Simulation summary

crystal & symmetry & case & functional & remark & result & observed \\
\hline
YNiGa & Pnma & - & mTASK & - & density of states N(E) averaged over approximately EF ± 0.4 eV 0.573 states/eV per atom & - \\
WMoS2Te2 & Pm & sheet, 1 layer & TM & - & theoretical energy gap 1.31 eV & - \\
Cu2MnZrS4 & Fmm2 & Fe atom occupying a Mn lattice site, 1 in 4 & HSE06 & - & theoretical HOMO-LUMO energy gap ΔEHL 2.229 eV; total spin moment ms of the cell 1 μ_B; largest local spin magnetic moment μ_spin 4.336 μ_B & - \\
InGa6AlN8 & F-43m & neutral N interstitial, 32-atom cell, from the pure elements & HSE06 & doubtful: it includes the strain energy of another functional's geometry & E_form 4.20 eV & - \\
SrZnSb2 & P4/nmm & neutral Sb-on-Zn antisite, 32-atom cell, from the pure elements & PBEsol & - & E_form 1.99 eV & - \\
Co2B (dicobalt boride) & I4/mcm & Al atom occupying a B lattice site, 1 in 8 & LDA & - & ΔE_sub 1.74 eV & - \\
Sc5GeSe2S3 & C2/m & - & PET-OMAD-S (machine-learned potential) & - & transverse sound velocity vt of the polycrystalline aggregate 3.394 km s⁻¹; ΘD (elastic) 412.4 K & - \\
AuCu2(110) surface & I4/mmm & 4.3 Å film & r2SCAN+SOC & - & workfunction 5.01 eV & - \\
SrCu2O2 & I41/amd & Ir atom occupying a Sr lattice site, 10% Ir & HSE06 & - & theoretical HOMO-LUMO energy gap ΔEHL 0.364 eV; total spin moment ms of the cell 3 μ_B; largest local spin magnetic moment μ_spin 1.601 μ_B & - \\
CaCrMoO6 & Cm & - & BLYP & doubtful: it includes the strain energy of another functional's geometry & ΔE_mix vs. C2/m CaCr2O6 and C2/m CaMo2O6 -25.27 meV/atom & - \\
Sn4SbP2 & R-3m & - & SG4 & - & density of states N(E) averaged over approximately EF ± 0.2 eV 0.374 states/eV per atom & - \\
TaNi2S3 & P21/m & - & HSE06+D3(BJ) & - & theoretical energy gap 0.00 eV & - \\
In2Al3P3Sb2(11-20) surface & R3m & 8.3 Å film & r2SCAN+D4 & doubtful: it includes the strain energy of another functional's geometry & specific surface energy 0.62 J m-2 & - \\
BaAg4Zn4(001) surface & I4/m & 9.1 Å film & PET-MAD-S 1.6 (machine-learned potential) & - & specific surface energy 0.83 J m-2 & - \\
Cd2ZnS2Te(010) surface & Imm2 & 8.4 Å film & r²SCAN & - & EA 4.01 eV & - \\
zinc blende cuprous iodide(110) surface & - & 12.6 Å film & HSE06 & - & ionisation energy 5.60 eV & CuI (F-43m): ionisation energy 6 eV (photoemission threshold) \\
Zn6SSe2Te3 & Cm & - & r²SCAN & - & a-axis length 21.50 Å; cell parameter along the b axis 4.140 Å; c-axis lattice parameter 7.166 Å & - \\
Pd6SnBi2 & Cm & As atom occupying a Sn lattice site, 1 in 4 & BEEF-vdW & doubtful: it includes the strain energy of another functional's geometry & ΔE_sub 1.13 eV & - \\
CsCrTe2(11-20) surface & R-3m & 8.3 Å film & HSE06 & - & theoretical energy gap 0.50 eV & - \\
Al (aluminum) & Immm & Ir at a substitutional site, 1 in 48 & HSE06 & doubtful & ΔE_sub -2.37 eV & - \\
Ag7Cu & P4/mmm & (110) surface, 6.1 Å film & PET-OMAD-S (machine-learned potential) & - & specific surface energy 1.20 J m-2 & - \\
ordered Ga0.25Al0.75As & I-42m & Cd atom occupying an Al lattice site (site 1 of 2), 1 in 12 & BEEF-vdW & - & ΔE_sub 1.51 eV & - \\
Cu8Si(100) surface & I4/mmm & 15.0 Å film & HSE12 & - & workfunction 4.12 eV & - \\
Ga3TeSeS & - & atomically thin sheet & GLLB-SC & - & theoretical widest DOS gap near the Fermi level EF 2.331 eV; theoretical HOMO-LUMO energy gap ΔEHL 2.331 eV & - \\